Q: What does PBE0 give for tetragonal GaAl$_2$P$_3$ in I$\bar{4}$m2 (under an applied pressure of 0.5 GPa)?
A: The calculated band gap is 2.90 eV.

Task: estimate the optB88-vdW result for Ti3Au in I4/mmm (on the lattice of Ti3Cu) (remark: doubtful).
Answer: mean magnitude of the group velocity on the Fermi surface 1.913 10⁵ m/s

Q: What does r2SCAN give for tetragonal ordered In$_{0.5}$Al$_{0.5}$N in I$\bar{4}$2d (-1.5% [001] uniaxial strain)?
A: The lattice parameter a is 4.735 Å, the c lattice constant is 9.045 Å, the ρ is 5.562 g/cm^3, the mean distance to the closest neighbouring atom is 1.961 Å, the minimum first-shell coordination distance d$_{min}$ of In is 2.164 Å and the longest center-to-vertex distance in the In coordination polyhedron is 2.164 Å.

Q: What does PBEsol give for LaO2 in P-1 (remark: without LO-TO splitting)?
A: The highest phonon wavenumber at q = 0 (without LO–TO splitting) is 998 cm⁻¹.

Q: What does r2SCAN+D3(BJ) give for rhombohedral Sc$_2$SnS$_4$ in R$\bar{3}$m?
A: The formation energy is -1.11 eV per atom.

Q: What does HSE06 give for NiAs-type magnesium selenide (under biaxial strain of +3% in the (0001) plane, other dimensions fixed)?
A: The calculated lowest direct bandgap is 2.865 eV.
As measured, unstrained MgSe (zinc blende, F-43m) has a band gap of 4.05 eV (300 K).

Task: estimate the PBEsol+D3 result for Cu2In in I4/mmm (remark: doubtful: it includes the strain energy of another functional's geometry).
Answer: ΔE (vs. Fd$\bar{3}$m phase) 52.22 meV per atom

Q: What does MS2 give for h-boron nitride?
A: The calculated band gap is 4.63 eV.
Experiment gives it a band gap of 6.4 eV (hexagonal, approximate).

Task: estimate the HSE06 result for tetragonal TiSi$_4$C$_5$ in I$\bar{4}$m2.
Answer: calculated band gap 1.79 eV

Task: estimate the r2SCAN result for monoclinic Sc$_4$CSeS$_2$ in P2/m.
Answer: density of states within about 0.2 eV of the Fermi energy 0.322 states/eV per atom

Q: What does GW (G0W0@r2SCAN) give for trigonal ordered Mg$_{0.5}$Hg$_{0.5}$S in P3m1?
A: The calculated band gap is 1.82 eV.

Task: estimate the LDA result for TaCo2Al in P4/mmm.
Answer: bulk modulus B$_0$ 232 GPa

Q: What does optB88-vdW give for ZrTiN2O in C2/m (remark: doubtful: it includes the strain energy of another functional's geometry)?
A: The ΔE$_{mix}$ vs. C2/m Ti$_2$N$_2$O and C2/m Zr$_2$N$_2$O is -44.45 meV per atom.

Q: What does r2SCAN give for tetragonal copper cadmium germanium selenide (-0.8% [100] uniaxial strain)?
A: The lowest zone-center optical phonon frequency (negative if imaginary) is 46.34 cm⁻¹.

Q: What does mBEEF give for orthorhombic Mo$_2$Ru$_2$CN in Imm2 (remark: doubtful: it includes the strain energy of another functional's geometry)?
A: The formation energy is 0.19 eV per atom.

Q: What does r2SCAN give for BaCd2O3 in P-3m1?
A: The mean distance to the closest neighbouring atom is 2.454 Å, the lattice parameter a is 3.552 Å, the c lattice constant is 8.450 Å and the average distance from the Ba site to its 6 nearest neighbors is 2.643 Å.